First-principles data

When strontium lutetium oxide [Fd-3m, #227] (ion: Sb3+) is calculated with r2SCAN with spin-orbit coupling, ΔSCF scaled to measurement, the Sb³⁺ A-band absorption energy is 3.66 eV and the emission energy Eem of trivalent antimony is 1.10 eV.

We ran r2SCAN with spin-orbit coupling, ΔSCF scaled to measurement on CaLu₂O₄ [Pnma, #62] and found that its Sb³⁺ A-band absorption energy is 3.52 eV and its emission energy Eem of trivalent antimony is 2.04 eV.